Simulation summary

Q: What does PBEsol on HSE06 geometries give for C on Si's site next to interstitial H in 3C-SiC (F-43m) (3C polytype, charge 0, spin 1/2, about C3v symmetry, nucleus: Si with 4 C at 1.88 to 1.90 Å, 2.63 Å from the atom with the most spin, mean of 3 alike) (remark: the isotropic part lacks core polarization)?
A: The isotropic ²⁹Si hyperfine coupling a is -29.6 MHz and the axial ²⁹Si hyperfine coupling b (A∥ = a + 2b) is -2.04 MHz.

Q: What does DD-PBE0 on HSE06 geometries give for a gold–iron defect pair (Au(Si)–Fe(i)) in c-elemental silicon (charge -1, spin 2, about Cs symmetry, nucleus: Si with 4 Si at 2.33 to 2.36 Å, 4.74 Å from the atom with the most spin, mean of 2 alike) (remark: the ground state is unsure; the isotropic part lacks core polarization)?
A: The isotropic ²⁹Si hyperfine coupling a is -11.2 MHz and the axial ²⁹Si hyperfine coupling b (A∥ = a + 2b) is -1.74 MHz.